First-principles data

| crystal | symmetry | case | theory | result | lab value |
|---|---|---|---|---|---|
| PbZrCl6 | Pmma | - | rVV10 | density 3.811 g/cm³; mean distance to the nearest neighbour 2.689 Å; lattice constant a 6.580 Å; lattice constant b 10.76 Å; lattice constant c 6.291 Å; mean distance from the Zr site to its 6 nearest neighbours 2.565 Å | - |
| WS3 (tungsten trisulfide) | P4/ncc | - | PBEsol | density 4.832 g/cm³; mean distance to the nearest neighbour 2.195 Å; lattice constant a 5.792 Å; lattice constant c 11.47 Å; mean distance from the S site to its first shell of neighbours 2.264 Å | - |
| TaSnS4 | P2/m | - | PBE+D3(BJ) | density 5.543 g/cm³; mean distance to the nearest neighbour 2.487 Å; lattice constant a 5.640 Å; lattice constant b 3.514 Å; lattice constant c 6.470 Å; β of the conventional cell 90.97 ° | - |
| InP2N3 | P6/mmm | - | rev-vdW-DF2 | density 4.607 g/cm³; mean distance to the nearest neighbour 1.809 Å; lattice constant a 5.585 Å; lattice constant c 2.919 Å; mean distance from the P site to its 3 nearest neighbours 1.612 Å | - |
| zinc-blende cadmium sulfide | - | -2% uniaxial deformation along [001] | PBEsol | density 4.851 g/cm³; mean distance to the nearest neighbour 2.523 Å; shortest distance from Cd to its first shell of neighbours 2.523 Å; longest distance from Cd to its first shell of neighbours 2.523 Å; mean transverse strain 0.856 % | unstrained CdS (cubic, F-43m): density = 4.82 g/cm³ |
| Bi2InSbS6 | R3m | - | PBE+D3(BJ) | density 5.830 g/cm³; mean distance to the nearest neighbour 2.703 Å; lattice constant a 3.928 Å; lattice constant c 54.16 Å; mean distance from the S site to its first shell of neighbours 2.784 Å | - |
| Cu2SnF6 | P-31m | - | PBE | density 4.932 g/cm³; mean distance to the nearest neighbour 2.115 Å; lattice constant a 5.322 Å; lattice constant c 4.938 Å; mean distance from the Cu site to its 6 nearest neighbours 2.199 Å | - |
| WVP2Cl2 | P-6m2 | - | rev-vdW-DF2 | density 6.103 g/cm³; mean distance to the nearest neighbour 2.490 Å; lattice constant a 2.952 Å; lattice constant c 13.25 Å; mean distance from the V site to its 6 nearest neighbours 2.454 Å | - |
| PbHfO3 (lead hafnate) | Amm2 | - | PBEsol | density 10.24 g/cm³; mean distance to the nearest neighbour 2.098 Å; lattice constant a 4.097 Å; lattice constant b 5.806 Å; lattice constant c 5.910 Å; shortest distance from Pb to another atom 2.395 Å | - |
| HfMoSe4 | P-3m1 | - | PBE+D3(BJ) | density 7.477 g/cm³; mean distance to the nearest neighbour 2.603 Å; lattice constant a 3.455 Å; lattice constant c 25.36 Å; mean distance from the Hf site to its 6 nearest neighbours 2.640 Å | - |
| GeO2 (germanium dioxide) | I41/amd | - | PBEsol | density 5.508 g/cm³; mean distance to the nearest neighbour 1.878 Å; lattice constant a 3.722 Å; lattice constant c 9.106 Å; shortest distance from Ge to another atom 1.878 Å | GeO2 (argutite, P42/mnm): density = 6.28 g/cm³ (from X-ray cell) |
| Ca2TiRuO6 | Pmm2 | - | PBEsol | density 4.705 g/cm³; mean distance to the nearest neighbour 2.013 Å; lattice constant a 3.833 Å; lattice constant b 7.760 Å; lattice constant c 3.857 Å; mean distance from the Ca site to its 12 nearest neighbours 2.736 Å | - |
| hexagonal close-packed yttrium | - | - | PBEsol | density 4.731 g/cm³; mean distance to the nearest neighbour 3.475 Å; lattice constant a 3.595 Å; lattice constant c 5.575 Å; mean distance from the Y site to its 12 nearest neighbours 3.535 Å | density = 4.47 g/cm³ (hcp, 298 K), a = 3.65, c = 5.73 Å (hcp, 298 K) |
| MgZn | Pm-3m | - | r2SCAN | density 4.308 g/cm³; mean distance to the nearest neighbour 2.821 Å; lattice constant a 3.258 Å; mean distance from the Mg site to its 8 nearest neighbours 2.821 Å | - |
| InAlP2 | Pmn21 | - | PBEsol | density 3.721 g/cm³; mean distance to the nearest neighbour 2.403 Å; lattice constant a 4.001 Å; lattice constant b 6.935 Å; lattice constant c 6.555 Å; mean distance from the P site to its first shell of neighbours 2.420 Å | - |
| Na4PbCTe | R3m | - | PBE | density 3.150 g/cm³; mean distance to the nearest neighbour 2.674 Å; lattice constant a 4.946 Å; lattice constant c 32.75 Å; mean distance from the Na site to its first shell of neighbours 3.029 Å | - |